Calculated properties

compound	symmetry	system	method	result
Ni2Pd5	C2/m	-	optPBE-vdW	DOS within ~0.2 eV of EF 1.666 states/eV per atom; spin polarization near EF -63.20 %; maximum spin magnetic moment on a single atom 0.876 Bohr magnetons
TiCu2	Cmcm	-	PBEsol	DOS within ~0.2 eV of EF 0.873 states/eV per atom; spin polarization near EF 13.46 %; maximum spin magnetic moment on a single atom 0.550 Bohr magnetons
Mn2RuAuSb2	P-4m2	+1% uniaxial strain along [110]	PBEsol+SOC	DOS within ~0.2 eV of EF 0.498 states/eV per atom; maximum spin magnetic moment on a single atom 3.569 Bohr magnetons; largest single-atom μ_orb (magnitude) 0.066 Bohr magnetons
UCuP2	I4/mmm	-	HISS	DOS within ~0.2 eV of EF 0.200 states/eV per atom; spin polarization near EF 31.41 %; maximum spin magnetic moment on a single atom 1.832 Bohr magnetons